Calculated properties

α-cristobalite SiO2(101) with 4.9 single silanols per nm², reaction Al-O-H* + LaCp3 → Al-O-La(C5H5)2* + CpH (next cycle's ligand exchange; following O-H* + AlMe3 → O-AlMe2* + CH4 and then O-AlMe2* + H2O → O-AlMe(OH)* + CH4 and then O-AlMe(OH)* + H2O → O-Al(OH)2* + CH4; the grafted Al is bonded to one O and one OH of the surface), 1.63 nm² cell by HSE06-D3(BJ)//r2SCAN+rVV10 (remark: not checked against measurements; the reference surface relaxed to a lower form; the starting fragment isn't quite the equation's) -> pre-reaction adsorption energy (negative = energetically favorable) -1.59 eV, reaction energy from separated reactants to separated products -0.93 eV, reaction energy ΔE_r before product desorption, referenced to the separated reactants -1.79 eV, energy change on desorption of the product molecule (adsorbed → gas) 0.86 eV
unpassivated Ge(100) p(2×2) surface with buckled dimers, reaction AlMe3 → AlMe2* + Me* (dissociative adsorption), 1.28 nm² cell by RPBE//r2SCAN+rVV10 (remark: not checked against measurements; a more strongly bound state lies off this path) -> ΔE_ads before reaction (negative if bound) 0.25 eV
Si(001) 2x1 (rest of the surface covered with Cl), reaction P(SiH3)3(g) → P(SiH3)2* + SiH3* (dissociative adsorption) at the two atoms of one dimer (bare Si and bare Si), 2.36 nm² cell by HSE06-D3(BJ)//r2SCAN+rVV10 (remark: not checked against measurements) -> pre-reaction adsorption energy (negative = energetically favorable) -1.70 eV, product energy relative to the isolated reactants -2.54 eV